- TiN(100) (clean surface), reaction [C4H9S]* + TiI4 → I* + [C4H9S]TiI3* at a full inhibitor layer of butanethiol (bound by BuSH → C4H9S* + ½ H2; 5.6 per nm²), less one molecule per cell,, supercell area of 1.78 nm²: rev-vdW-DF2//r2SCAN+rVV10 (remark: not checked against measurements; in the adsorbed product the ligand only bridges to the surface; other bonds change too; the reference layer relaxed to a lower form) adsorbed-product state energy with respect to the isolated reactants 1.10 eV
- clean W(110) surface, reaction Y(MeCp)3 → C18H20Y* + H* (by C-H scission; Y(MeCp)3 = tris(methylcyclopentadienyl)yttrium), supercell area of 1.13 nm²: RPBE//r2SCAN+rVV10 (remark: not checked against measurements) reaction energy to the adsorbed products relative to the separated reactants (annealed surface) -1.60 eV
- aminated m-HfO2(001) slab carrying bridge-bonded NH2 (3.8 nm⁻²) and bridge-bonded OH (3.8 nm⁻²), reaction O-H* + MoOCl4 → O-MoOCl3* + HCl, supercell area of 1.06 nm²: rev-vdW-DF2//r2SCAN+rVV10 (remark: not checked against measurements; the slab has a lower form) energy of the separated products relative to the separated reactants -0.14 eV
- amorphous MoO3 with 4.1 OH/nm² (model of the native oxide on Mo), reaction O-[C4H12NSi]* + Hf(NMe2)4 → O-Hf(NMe2)3* + [C4H12NSi]NMe2 (Hf(NMe2)4 = tetrakis(dimethylamido)hafnium) at a full inhibitor layer of bis(dimethylamino)dimethylsilane (bound by SiMe2(NMe2)2 + H* → SiC4H12N* + C2H7N; 2.0 per nm²), supercell area of 1.46 nm²: rev-vdW-DF2//r2SCAN+rVV10 (remark: not checked against measurements; one patch of a glass that a learned potential made) energy of the separated products relative to the separated reactants -0.07 eV